DFT results

Task: estimate the PBE0-D3(BJ)//ωB97X-D3(BJ) result for the gas-phase reaction HF + SiH(OSiH3)3 → H2 + SiF(OSiH3)3 (second reactant: a molecular model of a hydride; surface modeled: silica) (remark: not checked against measurements).
Answer: enthalpy of the singlet transition state relative to the separated reactants at 298 K 106.7 kJ/mol

Task: estimate the ωB97M-V//PBE0-D3(BJ) result for the gas-phase reaction NbO(NMe2)3 → Nb(O)H(NMe2)2 + MeN=CH2 (remark: not checked against measurements).
Answer: Δ‡H at 298 K (one step) 190.7 kJ/mol, Gibbs free energy of activation at 298 K and 1 bar (one step) 190 kJ/mol, Gibbs free energy of activation at 500 K and 1 bar (one step) 191 kJ/mol and Gibbs free energy of activation at 700 K and 1 bar (one step) 191 kJ/mol

Task: estimate the ωB97M(2)//PBE0-D3(BJ) result for the gas-phase reaction P(NEtMe)3 → P(NHMe)(NEtMe)2 + C2H4 (remark: not checked against measurements).
Answer: Δ‡H at 298 K (one step) 272.7 kJ/mol

Q: What does ωB97M(2)//PBE0-D3(BJ) give for the gas-phase reaction PH2(OtBu) → PH2(OH) + Me2C=CH2 (remark: not checked against measurements)?
A: The Δ‡H at 298 K (one step) is 227.8 kJ/mol.

Q: What does PBE0-D3(BJ)//ωB97X-D3(BJ) give for the gas-phase oxidative addition CoCp(CO) + NH3 → CoH(NH2)Cp(CO) (remark: the same calculation in ωB97M-V missed its lab check on activation energies)?
A: The enthalpy of the singlet transition state relative to the separated reactants at 298 K is 104.0 kJ/mol.

Q: What does CCSD(T)//PBE0-D3(BJ) give for the gas-phase reaction Te(OEt)2 → Te(OH)(OEt) + C2H4 (remark: not checked against measurements)?
A: The Δ‡H at 298 K (one step) is 246.7 kJ/mol.

Q: What does CCSD(T)//PBE0-D3(BJ) give for the gas-phase reaction Ga(NEtMe) → GaH + MeN=CHMe (remark: not checked against measurements; the saddle lies below the separated products)?
A: The Δ‡H at 298 K (one step) is 136.2 kJ/mol.

Q: What does PW6B95-D3(BJ)//ωB97X-D3(BJ) give for the vapor-phase conversion of WF6 to W(CH3CH(CH3)O)F5 by protonolysis with CH3CH(CH3)OH (byproduct HF) (remark: the same calculation in ωB97M-V missed its lab check on activation energies)?
A: The enthalpy of the singlet transition state relative to the separated reactants at 298 K is 45.8 kJ/mol.

Q: What does CCSD(T)//PBE0-D3(BJ) give for the gas-phase reaction ZnCl(OEt) → ZnHCl + MeCHO (remark: not checked against measurements)?
A: The Δ‡H at 298 K (one step) is 140.0 kJ/mol.

Task: estimate the ωB97M-V//PBE0-D3(BJ) in PySCF result for the gas-phase reaction TaF5 + SiH4 → TaHF4 + SiH3F (remark: not checked against measurements).
Answer: ΔH^‡ at 298 K for one step, referenced to isolated reactants 69.1 kJ/mol

Q: What does CCSD(T)//PBE0-D3(BJ) give for the gas-phase reaction cyclo[C(CH3)(SiCl3)CHCHCHCH] → cyclo[C(CH2)CHCHCHCH] + SiHCl3 (remark: the same calculation in ωB97M-V missed its lab check on main-group barriers)?
A: The one-step enthalpy of activation, 298 K is 342.7 kJ/mol.

Task: estimate the ωB97M-V//ωB97X-D3(BJ) result for the vapor-phase conversion of NbCl5 to Nb(CH3N(CH3)NH)Cl4 by protonolysis with (CH3)2NNH2 (byproduct HCl) (remark: this method missed its lab check on activation energies).
Answer: enthalpy of the singlet transition state relative to the separated reactants at 298 K -18.7 kJ/mol

Q: What does r2SCAN-D4//PBE0-D3(BJ) give for the gas-phase reaction Y(OEt)3 + H2O → Y(OH)(OEt)2 + EtOH (remark: not checked against measurements; the saddle lies below the separated products; the reactants first form a complex; the barrier from the reactants' complex may be much higher)?
A: The ΔH^‡ at 298 K for one step, referenced to isolated reactants is -85.5 kJ/mol.

Task: estimate the PBE0-D3(BJ) result for the gas-phase reaction Ir(MeCp)(chd) + HF → IrF(chd) + MeCpH (chd: 1,3-cyclohexadiene) (remark: not checked against measurements; the saddle lies below the separated products; the barrier from the reactants' complex may be much higher).
Answer: ΔH^‡ at 298 K for one step, referenced to isolated reactants 126.7 kJ/mol and ΔS^‡ of the elementary step at 298 K and 1 bar, vs. separated reactants -137 J/(mol K)

Task: estimate the PW6B95-D3(BJ)//ωB97X-D3(BJ) result for the gas-phase reaction MoOF4 + Si(OH)(CH3)(OSiH3)2 → Mo(OSi(CH3)(OSiH3)2)(OH)F4 (second reactant: a molecular model of a silanol beside a methyl; surface modeled: a low-k organosilicate) (remark: not checked against measurements).
Answer: enthalpy of the singlet transition state relative to the separated reactants at 298 K 73.7 kJ/mol

Q: What does PBE0-D3(BJ)//ωB97X-D3(BJ) give for the gas-phase reaction CH3CH2OH + Si(OH)(OSiH3)3 → H2O + Si(OSiH3)3(OCH2CH3) (second reactant: a molecular model of a lone silanol; surface modeled: silica) (remark: not checked against measurements)?
A: The enthalpy of the singlet transition state relative to the separated reactants at 298 K is 65.1 kJ/mol.

Task: estimate the ωB97M-V//PBE0-D3(BJ) result for the gas-phase reaction Si(OtBu)4 + HF → SiF(OtBu)3 + tBuOH (remark: not checked against measurements; the barrier from the reactants' complex may be much higher).
Answer: ΔH^‡ at 298 K for one step, referenced to isolated reactants 74.2 kJ/mol, GTS − ΣG(separated reactants) at 298 K and 1 bar, one step 118 kJ/mol, GTS − ΣG(separated reactants) at 500 K and 1 bar, one step 148 kJ/mol and GTS − ΣG(separated reactants) at 700 K and 1 bar, one step 178 kJ/mol

Task: estimate the PBE0-D3(BJ)//ωB97M-V result for the gas-phase reaction Pb(OEt)4 → Pb(OH)(OEt)3 + C2H4 (remark: not checked against measurements).
Answer: Δ‡H at 298 K (one step) 226.3 kJ/mol

Task: estimate the CCSD(T)//PBE0-D3(BJ) result for the gas-phase reaction Hf(NMe2)3(NEt2) → HfH(NMe2)3 + EtN=CHMe (remark: not checked against measurements; the saddle lies below the separated products).
Answer: Δ‡H at 298 K (one step) 159.8 kJ/mol

Q: What does PBE0-D3(BJ) give for the gas-phase reaction InH2(NMe2) → InH + HNMe2 (remark: not checked against measurements)?
A: The Δ‡H at 298 K (one step) is 186.7 kJ/mol and the single-step entropy of activation, ΔS‡, at 298 K and 1 bar is 11 J/(mol K).

Task: estimate the PW6B95-D3(BJ)//ωB97X-D3(BJ) result for the gas-phase abstraction Ru(EtCp)2 + OH → Ru(cyclo[C(CHCH3)CHCHCHCH])(EtCp) + H2O (remark: the same calculation in ωB97M-V missed its lab check on activation energies).
Answer: ΔH‡ (298 K, doublet path, vs. separated reactants) -27.7 kJ/mol

Q: What does r2SCAN-D4//ωB97X-D3(BJ) give for the gas-phase formation of WOClF3 and SiH2ClF from WOF4 and SiH2Cl2 via ligand exchange (remark: not checked against measurements; part of the path wasn't followed, so the barrier may be higher)?
A: The enthalpy of the singlet transition state relative to the separated reactants at 298 K is 48.7 kJ/mol.

Task: estimate the CCSD(T)//PBE0-D3(BJ) result for the gas-phase reaction InMe2(OiPr) + NH3 → InMe2(NH2) + iPrOH (remark: not checked against measurements; the saddle lies below the separated products; the reactants first form a complex; the barrier from the reactants' complex may be much higher).
Answer: ΔH^‡ at 298 K for one step, referenced to isolated reactants -31.6 kJ/mol

Task: estimate the PW6B95-D3(BJ)//ωB97X-D3(BJ) result for the gas-phase silylation Ti(CH3)Cl3 + SiH4 → Ti(SiH3)Cl3 + CH4 (remark: not checked against measurements).
Answer: enthalpy of the singlet transition state relative to the separated reactants at 298 K 112.8 kJ/mol